formula & space group & case & method & remark & volume [Å³ per atom] \\
\hline
CoPd & P-3m1 & under biaxial strain of -1% in the (0001) plane & SevenNet-0 (machine-learned potential) & not the ground state & 13.4 \\
ordered Hf$_{0.8}$Zr$_{0.2}$Se$_{1.8}$Te$_{0.2}$ & P3m1 & - & PBE+D3(BJ) & - & 24.6 \\
GaAl$_{2}$P$_{3}$ & Cc & under biaxial strain of +1.5% in the (001) plane & PBEsol & - & 20.8 \\
ZrTi$_{2}$O$_{6}$ & Immm & - & SevenNet-0 (machine-learned potential) & - & 10.1 \\